Simulation summary

Compound, Symmetry, Functional, Remark, Electron effective mass [electron masses]
monoclinic CaAsO2Cl, P21/m, PBEsol, -, 0.76
monoclinic Al2Li2SeTe3, C2, r2SCAN, -, 0.37
Pb3TeO4I2, Amm2, HSE06, -, 0.40
orthorhombic AlGa3P2Sb2, Cmm2, mBJ, doubtful, 0.20
rhombohedral Sn3GeSi10, R3m, HSE06, -, 0.30
monoclinic Zn2Sn3SeSTe3, Cm, optB88-vdW, -, 0.36
RbBeBr3, Cmc21, r2SCAN-L, -, 0.38
hexagonal ZnSnSeTe, P63mc, MS1, doubtful, 0.32
tetragonal Li2Ca2SeTeF2, P4mm, r2SCAN+rVV10, -, 0.39
tetragonal Al2AgAsTe2, I-4m2, r2SCAN, -, 0.16
monoclinic PbSnCa4Te6, C2/m, LDA, doubtful, 0.12
orthorhombic Mg4SSeTe2, Amm2, LDA, -, 0.23
trigonal ZnHgMg2Se4, P3m1, r2SCAN, -, 0.13
trigonal KGeO6I, P312, PBEsol+D3(BJ), -, 0.63
tetragonal ordered Mg0.2Zn0.8Te, I-4, r2SCAN+D4, -, 0.13
monoclinic NaSbTi2O6, C2/m, PBEsol+U, doubtful, 1.27
trigonal Ba2SeH2, P-3m1, WC, -, 0.64
tetragonal PtCs2H4, I4/mmm, r2SCAN, -, 0.54
tetragonal Zn2HgCdSe4, P-42m, r2SCAN, -, 0.08
orthorhombic NbAg3S2Se2, Cmm2, r2SCAN, doubtful, 1.26
tetragonal CuNa3Cl4, I-42m, mBEEF, -, 0.46
monoclinic Tl3Ce3Se2STe3, Cm, HSE06, doubtful, 1.03
tetragonal Al2Se5, I4/m, PBEsol, -, 0.56
Mg3Ta2O8, R-3m, r2SCAN+rVV10, -, 0.46